First-principles data

## Na2RuOsO6 (R-3)
r²SCAN results
site magnetic moment (max.): 1.15 μ_B
spontaneous magnetization: 0.00 T

## VOCl2 (Imm2)
r²SCAN results
site magnetic moment (max.): 0.69 μ_B
spontaneous magnetization: 0.00 T
min(E_non-FM) − E_FM: -9 meV per magnetic atom

## AlCrO3 (P2_1/m)
r2SCAN+U results
site magnetic moment (max.): 2.37 μ_B
spontaneous magnetization: 0.00 T
min(E_non-FM) − E_FM: -7.4 meV per magnetic atom

## AgTi2VSe6 (P312)
r2SCAN+rVV10 results
remark: the magnetic order is undecided
site magnetic moment (max.): 1.75 μ_B
spontaneous magnetization: 0.00 T
magnitude of the spin polarisation P at the Fermi energy: 0.0 %
min(E_non-FM) − E_FM: -2 meV per magnetic atom

## manganocolumbite (manganese niobate)
r2SCAN+U results
site magnetic moment (max.): 4.21 μ_B
spontaneous magnetization: 0.00 T
min(E_non-FM) − E_FM: -1 meV per magnetic atom

## Cu2Cl3 (Imm2)
r²SCAN results
site magnetic moment (max.): 0.35 μ_B
spontaneous magnetization: 0.11 T
magnitude of the spin polarisation P at the Fermi energy: 97 %
min(E_non-FM) − E_FM: 14 meV per magnetic atom

## CoHfF6 (P-1)
r2SCAN+U results
site magnetic moment (max.): 2.65 μ_B
spontaneous magnetization: 0.00 T
min(E_non-FM) − E_FM: -1 meV per magnetic atom

## KAuP (P6_3/mmc)
r²SCAN results
site magnetic moment (max.): 0.10 μ_B
spontaneous magnetization: 0.04 T
magnitude of the spin polarisation P at the Fermi energy: 43 %
min(E_non-FM) − E_FM: 1 meV per magnetic atom